First-principles data

We ran r2SCAN on sodium copper trifluoride perovskite (element: Na) and found that its average binding energy of sodium to the host lattice is 5.04 eV, its average voltage for full Na extraction is 5.04 V, its volume expansion on Na insertion, relative to the empty host is 28.0 %, its energy above competing phases after complete Na removal is 6 meV/atom and its theoretical gravimetric energy density (Na-ion cathode) is 941 Wh/kg.